formula; case; functional; formation energy of a neutral B vacancy including the random phase approximation correction [eV]
WC-type RuB; Vac_B⁰ defect; r2SCAN with the RPA's correction; 1.68